First-principles data

RuNi2Si3 in P4/mmm / MACE-MPA-0 (machine-learned potential) / elastic stiffness c44 52.75 GPa / Poisson's ratio (Hill) 0.385 / speed of sound (longitudinal, polycrystalline) 6.336 km/s / transverse elastic wave velocity in the polycrystal 2.736 km/s / ΘD (elastic) 406.4 K
Hf2N2Se in P63/mmc / HSE06 / lowest zone-centre optic mode frequency (negative when imaginary) 51.80 cm-1